Computed values

Task: estimate the G0W0@ωB97X-D3(BJ)//ωB97X-D3(BJ) result for gaseous Ir(iPr-amd) (name: (N,N'-diisopropylacetamidinato)iridium) (remark: not checked against measurements).
Answer: ionization energy of occupied level 19, counted from the highest, degenerate levels grouped 18.8 eV, ionization energy of occupied level 20, counted from the highest, degenerate levels grouped 20.3 eV, ionization energy of occupied level 21, counted from the highest, degenerate levels grouped 22.3 eV, ionization energy of occupied level 22, counted from the highest, degenerate levels grouped 23.5 eV, ionization energy of occupied level 23, counted from the highest, degenerate levels grouped 23.7 eV and ionization energy of occupied level 24, counted from the highest, degenerate levels grouped 25.0 eV

Task: estimate the G0W0@ωB97X-D3(BJ)//ωB97X-D3(BJ) result for gaseous HfCl3(NEt2) (name: trichloro(diethylamido)hafnium) (remark: not checked against measurements).
Answer: ionization energy of occupied level 19, counted from the highest, degenerate levels grouped 24.9 eV and ionization energy of occupied level 20, counted from the highest, degenerate levels grouped 27.9 eV